DFT results

We ran r²SCAN+rVV10 on spinel MgSc2Se4 [Fd-3m] and found that its formation energy is -1.8 eV per atom. When Hf2B [P-3m1] is calculated with r2SCAN, the largest atomic moment is 0.05 μB, the magnetisation is 0.00 T, the size of the spin polarisation at Fermi level is 0.00 % and the lead of parallel spins over the best other order is -35 meV per magnetic atom. When monoclinic Mn1 N4 V1 Zn3 [No. 4] is calculated with r2SCAN, the volume is 12 Å³ per atom. When tetragonal Cu1 Ga1 N4 Si2 [No. 82] is calculated with r2SCAN, the volume is 10 Å³ per atom. We ran r2SCAN on orthorhombic Ga1 N1 Ti1 [No. 59] and found that its magnetic moment is 0.0 μB per atom. When the (0001) surface of Nb4Mn6NiBe [P-3m1] (no spin) is calculated with PBEsol, the work function is 3.8 eV. We ran r²SCAN+rVV10 on trigonal Co1 Te5 Zn3 [No. 143] and found that its density is 6.16 g/cm³, its energy above competing phases is 51 meV/atom, its cohesive energy is 2.88 eV/atom and its states at Fermi level is 0.23 per eV per atom. When orthorhombic C2 Na1 O6 Y1 [No. 26] is calculated with HSE06 (remark: the crystal is unstable), the energy to give off CO2 is 0.47 eV per molecule. We ran r²SCAN+rVV10 on Ni2Sb2Te5 [C2/m] and found that its density is 7.24 g/cm³, its energy above competing phases is 82 meV/atom, its cohesive energy is 3.23 eV/atom and its states at Fermi level is 0.53 per eV per atom. We ran r2SCAN on the (101) surface of Sc3RhC4 [Immm] and found that its surface energy is 2.1 J/m². When cubic Ge1 S1 [No. 198] is calculated with r2SCAN, the shear modulus is 13.4 GPa and the Young's modulus is 34.9 GPa. When monoclinic In1 K1 Se2 [No. 15] is calculated with r²SCAN+rVV10, the formation energy is -1.1 eV per atom. We ran r²SCAN+rVV10 on hexagonal As2 Hf1 Ni1 [No. 194] and found that its volume is 17 Å³ per atom. When tetragonal B8 Fe2 Ru18 Ti9 [No. 127] is calculated with r2SCAN, the density is 8.90 g/cm³, the energy above competing phases is 2 meV/atom, the cohesive energy is 6.40 eV/atom and the states at Fermi level is 0.28 per eV per atom. We ran r2SCAN on monoclinic Co3 Pd9 Te8 [No. 5] and found that its volume is 21 Å³ per atom. We ran r2SCAN on monoclinic Al1 Co1 Na2 O4 [No. 7] and found that its volume is 13 Å³ per atom. We ran r²SCAN+U on rhombohedral Mn1 O2 V1 [No. 166] and found that its formation energy is -2.0 eV per atom. We ran r²SCAN+rVV10 on the (111) surface of Na2HgSn [Cmcm] and found that its surface energy is 0.5 J/m². When the cubic Co3 K1 O12 Os4(100) surface [No. 204] is calculated with r2SCAN, the work function is 4.8 eV. When triclinic Ge1 H1 Si2 [No. 2] is calculated with r2SCAN, the volume is 18 Å³ per atom. When the orthorhombic B1 Co1 Mn1(311) surface [No. 51] is calculated with r2SCAN, the work function is 4.8 eV. When Ac2W2O7 [I41/a] is calculated with r²SCAN+U, the shear modulus is 72 GPa and the Young's modulus is 190 GPa. When Ca2Ga(CN2)2N [Pm] is calculated with r2SCAN, the volume is 13 Å³ per atom. When Ni2Ge3 [P63/mmc] (no spin) is calculated with r2SCAN, the density is 7.65 g/cm³, the cohesive energy is 4.36 eV/atom and the states at Fermi level is 0.295 per eV per atom. When cubic Co4 Nb1 W1 [No. 216] is calculated with r2SCAN, the largest atomic moment is 1.79 μB, the magnetisation is 1.15 T, the size of the spin polarisation at Fermi level is 23 % and the lead of parallel spins over the best other order is 88.7 meV per magnetic atom. When monoclinic Fe1 Ni5 Te4 [No. 7] is calculated with r2SCAN, the magnetic moment is 0.0 μB per atom. We ran r²SCAN+rVV10 on orthorhombic Cs2 Cu1 Ga1 I6 [No. 44] and found that its density is 4.66 g/cm³, its energy above competing phases is 44 meV/atom and its cohesive energy is 2.73 eV/atom. We ran r2SCAN on Li2IrTeSe5 [Cmmm] and found that its density is 5.94 g/cm³, its energy above competing phases is 242 meV/atom, its cohesive energy is 3.19 eV/atom and its states at Fermi level is 0.28 per eV per atom. When orthorhombic Cu2 Mg1 S5 Y2 [No. 36] is calculated with r²SCAN+rVV10, the formation energy is -1.6 eV per atom. When GeAs4Te7 [P-3m1] is calculated with r²SCAN+D4, the shear modulus is 25 GPa and the Young's modulus is 60 GPa. We ran r²SCAN+rVV10 on monoclinic Cu1 O6 Sb1 Ti2 [No. 14] (remark: the magnetic order is undecided) and found that its largest atomic moment is 0.15 μB, its magnetisation is 0.02 T and its size of the spin polarisation at Fermi level is 71 %. We ran r2SCAN on triclinic C2 Cr3 Li1 O12 Y2 [No. 2] and found that its theoretical band gap is 2.7 eV.